{"formula": "Y2Rh2Ir3B4", "sg": "Fmmm", "xc": "DFT-r2SCAN", "L* (CIELAB colour)": 77, "a* value": 0.00, "CIELAB yellow-blue coordinate b*": 4, "chroma in the CIE L*a*b* colour space": 4}
{"formula": "Ge3Sr3Zn2", "sg": "Cmcm", "xc": "DFT-r2SCAN", "L* (CIELAB colour)": 76, "a* value": 3, "CIELAB yellow-blue coordinate b*": -6, "chroma in the CIE L*a*b* colour space": 6}